DFT results

Calculations on aqueous [La(NH2OH)(OH)(H2O)6]²⁺ (square antiprismatic, singlet, ligand bound by 1 amine N, protonated at O on N; ligand, in any protonation state: hydroxylamine) with B3LYP-D4/C-PCM with no outer waters yield a d(O–H) of the most positively charged hydrogen of 0.970 Å, a ZPE of 509.5 kJ/mol and a coordination number of La of 8.

With B3LYP-D4/C-PCM with no outer waters, we obtain for [V(C6H4O2)(H2O)4]⁺(aq) (octahedral, triplet, ligand bound by 2 phenolic O; ligand, in any protonation state: catecholate) a d(O–H) of the most positively charged hydrogen of 0.972 Å, a ZPE of 487.9 kJ/mol and a coordination number of V of 6.

With B3LYP-D4/C-PCM with no outer waters, we obtain for the aqueous [Ag(NO3)(OH)]⁻ ion (linear, singlet, ligand bound by 1 O; ligand, in any protonation state: nitrate) a d(O–H) of the most positively charged hydrogen of 0.969 Å, a ZPE of 70.2 kJ/mol and a coordination number of Ag of 2.

Calculations on the tetracation [Ru(NH3)5(H2O)2]⁴⁺ in an aqueous medium (capped trigonal prismatic, singlet) with B3LYP-D4/C-PCM with no outer waters yield a d(O–H) of the most positively charged hydrogen of 0.974 Å, a ZPE of 674.5 kJ/mol and a coordination number of Ru of 7.

Calculations on [ReO3(C6H5O2)(H2O)] in aqueous solution (distorted octahedral, singlet, ligand bound by 1 phenolic O and 1 phenolic OH, protonated at coordinated phenolic O; ligand, in any protonation state: catecholate) with B3LYP-D4/C-PCM with no outer waters yield a d(O–H) of the most positively charged hydrogen of 0.973 Å, a ZPE of 350.9 kJ/mol and a coordination number of Re of 6.

Calculations on [Rh(NH3)2(H2O)4]3+ (solvent: water) (octahedral, singlet) with B3LYP-D4/C-PCM with no outer waters yield a d(O–H) of the most positively charged hydrogen of 0.976 Å, a ZPE of 482.7 kJ/mol and a coordination number of Rh of 6.

Calculations on [Co(C3H2O4)(OH)(H2O)3] in aqueous solution (octahedral, singlet, ligand bound by 2 carboxyl O; ligand, in any protonation state: malonate) with B3LYP-D4/C-PCM with no outer waters yield a d(O–H) of the most positively charged hydrogen of 0.973 Å, a ZPE of 384.2 kJ/mol and a coordination number of Co of 6.

With B3LYP-D4/C-PCM with no outer waters, we obtain for aqueous [Co(C10H8N2)(H2O)4]²⁺ (octahedral, quartet, ligand bound by 2 ring N; ligand, in any protonation state: 2,2′-bipyridine) a d(O–H) of the most positively charged hydrogen of 0.971 Å, a ZPE of 681.8 kJ/mol and a coordination number of Co of 6.

Calculations on [Ba(C2H4NO2)(H2O)8]⁺(aq) (capped square antiprismatic, singlet, ligand bound by 1 carboxyl O; ligand, in any protonation state: glycinate) with B3LYP-D4/C-PCM with no outer waters yield a d(O–H) of the most positively charged hydrogen of 0.970 Å, a ZPE of 672.7 kJ/mol and a coordination number of Ba of 9.

Calculations on aqueous [Ge(C6H4NO2)(OH)3(H2O)] (distorted octahedral, singlet, ligand bound by 1 carboxyl O and 1 ring N; ligand, in any protonation state: picolinate) with B3LYP-D4/C-PCM with no outer waters yield a d(O–H) of the most positively charged hydrogen of 0.972 Å, a ZPE of 417.6 kJ/mol and a coordination number of Ge of 6.

Calculations on [Cd(C2H3O2)(OH)(H2O)3] in aqueous solution (distorted trigonal bipyramidal, singlet, ligand bound by 1 carboxyl O; ligand, in any protonation state: acetate) with B3LYP-D4/C-PCM with no outer waters yield a d(O–H) of the most positively charged hydrogen of 0.971 Å, a ZPE of 350.9 kJ/mol and a coordination number of Cd of 5.

Calculations on [Cr(C3H2O4)(OH)(H2O)3] in aqueous solution (octahedral, quartet, ligand bound by 2 carboxyl O; ligand, in any protonation state: malonate) with B3LYP-D4/C-PCM with no outer waters yield a d(O–H) of the most positively charged hydrogen of 0.972 Å, a ZPE of 376.7 kJ/mol and a coordination number of Cr of 6.

With B3LYP-D4/C-PCM with no outer waters, we obtain for the hydrated C4H5O5⁻ ion in solution (singlet, protonated at alcohol O and carboxyl O; ligand, in any protonation state: L-malate) a d(O–H) of the most positively charged hydrogen of 0.977 Å and a ZPE of 254.0 kJ/mol.

Calculations on aqueous [ScBr(H2O)5]²⁺ (octahedral, singlet) with B3LYP-D4/C-PCM with no outer waters yield a d(O–H) of the most positively charged hydrogen of 0.972 Å, a ZPE of 316.8 kJ/mol and a coordination number of Sc of 6.

Calculations on [Au(C3H4N2)2(H2O)2]3+ (solvent: water) (square planar, singlet, ligand bound by 2 ring N, protonated at ring N ×2; ligand, in any protonation state: pyrazole) with B3LYP-D4/C-PCM with no outer waters yield a d(O–H) of the most positively charged hydrogen of 0.979 Å, a ZPE of 523.1 kJ/mol and a coordination number of Au of 4.

Calculations on aqueous [Zn(CH2N5)(OH)(H2O)3] (distorted trigonal bipyramidal, singlet, ligand bound by 1 ring N; ligand, in any protonation state: 5-aminotetrazolate) with B3LYP-D4/C-PCM with no outer waters yield a d(O–H) of the most positively charged hydrogen of 0.971 Å, a ZPE of 366.9 kJ/mol and a coordination number of Zn of 5.

With B3LYP-D4/C-PCM with no outer waters, we obtain for the aqueous species Ru(C3H4N2)2(H2O)4²⁺ (octahedral, singlet, ligand bound by 2 ring N, protonated at ring N ×2; ligand, in any protonation state: pyrazole) a d(O–H) of the most positively charged hydrogen of 0.972 Å, a ZPE of 652.8 kJ/mol and a coordination number of Ru of 6.

Calculations on [Cd(C2H7NO)(OH)(H2O)4]⁺(aq) (octahedral, singlet, ligand bound by 1 amine N, protonated at alcohol O; ligand, in any protonation state: ethanolamine) with B3LYP-D4/C-PCM with no outer waters yield a d(O–H) of the most positively charged hydrogen of 0.971 Å, a ZPE of 547.9 kJ/mol and a coordination number of Cd of 6.

Calculations on aqueous [SnI(H2O)5]⁺ (pentagonal pyramidal, singlet) with B3LYP-D4/C-PCM with no outer waters (remark: a structure keeps a stray imaginary mode) yield a d(O–H) of the most positively charged hydrogen of 0.972 Å, a ZPE of 311.6 kJ/mol and a coordination number of Sn of 6.